Compound  Symmetry  Case  Theory  Remark  Formation energy [eV per atom]
Nb₃V₃Ge₂Si  P6̄2m, hexagonal  -  SevenNet-0 (machine-learned potential)  -  -0.5
CaZn2As2  P4/nmm  -  LDA  -  -0.4
C7Br9N  Fdd2  -  PET-OMAD-S+D3(BJ) (machine-learned potential)  -  0.1
Sc2S2Te  Immm  -  WC  -  -1.8
Ta4Al2CN  P-31m  -  PET-OMat-S (machine-learned potential)  -  -0.6
Hf3Pt4  I4/mmm  -  r2SCAN  -  -1.1
Hf4Pt4InGaSb2  I-4  -  HSE06  -  -1.1
Pb₂GaLa₆  Amm2, orthorhombic  -  vdW-DF3-opt2  doubtful: it includes the strain energy of another functional's geometry  -0.5
NiCo  Pnma, orthorhombic  -  PBEsol  -  0.0
BiAlKH  P3m1, trigonal  -  r2SCAN  -  -0.4
Ir₃B₂  Imma, orthorhombic  -  PBEsol  -  -0.2
WSbBi  I4/mmm, tetragonal  -  r²SCAN+rVV10  -  0.2
Ru2PdNiSiGe3  P1  P1 order with 50% unlike pairs  N12  doubtful: it includes the strain energy of another functional's geometry  -0.5
ordered Hf₀.₅Zr₂.₅Ti₂Mn₃  Amm2, orthorhombic  -  PBE  -  -0.1
Mo₅Ti  P3̄m1, trigonal  -  PET-OMAD-S (machine-learned potential)  -  -0.1
MgZn3Se3Te  Imm2  -  PET-OMAD-S (machine-learned potential)  -  -0.7
Zn₃Mg₂S₂O₃  P1, triclinic  -  HSE06  -  -1.6
Al₃Pt₄Ti  P4/mmm, tetragonal  -  MS2  -  -1.0
AlCd₂CuTe₄  I4̄2m, tetragonal  -  LDA  doubtful: it includes the strain energy of another functional's geometry  -0.3
Ga₅N₂P₂Sb  R3m, rhombohedral  -  SevenNet-0 (machine-learned potential)  -  -0.1
Al₄AgPt₂Ir  Pmmm, orthorhombic  -  mBEEF  doubtful: it includes the strain energy of another functional's geometry  -0.9
C₅Cl₂BrI₂N  P2₁/c, monoclinic  -  PBEsol+D3(BJ)  doubtful: it includes the strain energy of another functional's geometry  0.0
C50H48N6S2  P-1  -  r²SCAN+D3(BJ)  doubtful: the cell isn't fully relaxed  0.0
FeNi  R3̄m, rhombohedral  -  HSE06  doubtful: it includes the strain energy of another functional's geometry  0.0